Computed values

SnPbSi$_{4}$Ge$_{6}$ (C2) by PET-OMat-S (machine-learned potential) → shear modulus (VRH average) 39.42 GPa, Hill Young's modulus E$_{H}$ 96.47 GPa, highest Γ-point phonon frequency of the simulation cell 375.6 cm-1, mixing energy relative to SnSi$_{2}$Ge$_{3}$ and PbSi$_{2}$Ge$_{3}$ in the C2221 structure 1.038 meV per atom, ν$_{H}$ 0.224, polycrystalline longitudinal sound velocity 4.750 km s⁻¹
Mg2AgGaSe3S (Cm) by SevenNet-l3i5 (machine-learned potential) → shear modulus (VRH average) 16.11 GPa, Hill Young's modulus E$_{H}$ 43.47 GPa, highest Γ-point phonon frequency of the simulation cell 318.1 cm-1, mixing energy relative to Mg$_{2}$AgGaS$_{4}$ and Mg$_{2}$AgGaSe$_{4}$ in the I$\bar{4}$2m structure 2.637 meV per atom, ν$_{H}$ 0.349, polycrystalline longitudinal sound velocity 4.147 km s⁻¹
LiHg$_{2}$GaTe$_{4}$ (lithium mercury gallium telluride) (I$\bar{4}$2m) by PET-MAD-S 1.6 (machine-learned potential) → shear modulus (VRH average) 12.96 GPa, Hill Young's modulus E$_{H}$ 34.33 GPa, stiffness matrix element C11 42.90 GPa, stiffness matrix element C12 26.55 GPa, stiffness matrix element C13 27.96 GPa, stiffness matrix element C33 42.52 GPa
Fr$_{3}$KCl$_{4}$ (francium potassium chloride) (Cmmm) by PET-MAD-S 1.6+D3(BJ) (machine-learned potential) → shear modulus (VRH average) 4.04 GPa, Hill Young's modulus E$_{H}$ 11.08 GPa, highest Γ-point phonon frequency of the simulation cell 123.3 cm-1, ν$_{H}$ 0.370, polycrystalline longitudinal sound velocity 2.130 km s⁻¹, transverse wave speed c$_{T}$ in a polycrystalline solid 0.968 km s⁻¹
Zn$_{2}$HfSnO$_{6}$ (zinc hafnium tin oxide) (P2$_{1}$/c) by MACE-MPA-0 (machine-learned potential) → shear modulus (VRH average) 83.05 GPa, Hill Young's modulus E$_{H}$ 215.4 GPa, highest Γ-point phonon frequency of the simulation cell 703.7 cm-1, ν$_{H}$ 0.297, polycrystalline longitudinal sound velocity 6.167 km s⁻¹, transverse wave speed c$_{T}$ in a polycrystalline solid 3.314 km s⁻¹
Zn$_{3}$Cd$_{5}$S$_{8}$ (zinc cadmium sulfide) (Cm) by Stillinger-Weber (force field) → shear modulus (VRH average) 34.91 GPa, Hill Young's modulus E$_{H}$ 89.35 GPa, highest Γ-point phonon frequency of the simulation cell 442.5 cm-1, mixing energy relative to ZnS and CdS in the P63mc structure 17.95 meV per atom, ν$_{H}$ 0.280, polycrystalline longitudinal sound velocity 4.973 km s⁻¹
Li$_{3}$PO$_{4}$ (I$\bar{4}$2m) by LDA → shear modulus (VRH average) 43.47 GPa, Hill Young's modulus E$_{H}$ 110.9 GPa, stiffness matrix element C11 123.9 GPa, stiffness matrix element C12 53.71 GPa, stiffness matrix element C13 68.84 GPa, stiffness matrix element C33 112.1 GPa
Bi2Te2Se (C2/m) by PET-OMAD-S+D3(BJ) (machine-learned potential) → shear modulus (VRH average) 22.79 GPa, Hill Young's modulus E$_{H}$ 58.24 GPa, ν$_{H}$ 0.278